{"formula": "silicon (100)-(2×1) surface with one NH2 group and one hydrogen atom per dimer and the groups lined up on one side of the row", "case": "band of the scissor of NH2 bonded to Si (3 modes per cell) at the reacting site before the step N-H* + SiMe3(NMe2) → N-SiMe3* + HNMe2, simulation cell of 1.2 nm²", "xc": "rev-vdW-DF2", "intensity-weighted centroid of the harmonic frequencies [cm-1]": 1525}
{"formula": "a-SiO2 (4.1 OH/nm²)", "case": "gain peak (mostly the rock of CH3 bonded to N; the lower in wavenumber of 2 such) in the infrared difference spectrum (after less before, reacting groups only, field normal to the surface, 20 cm-1 line width) of the step O-H* + SiMe3(NMe2) → O-SiMe2(NMe2)* + CH4, simulation cell of 1.5 nm²", "xc": "r²SCAN+rVV10", "remark": "such values missed their lab check in r2SCAN+rVV10; one small patch, and a learned potential made the glass; noisy force constants; the product may have lower forms", "ω_harm [cm-1]": 1189}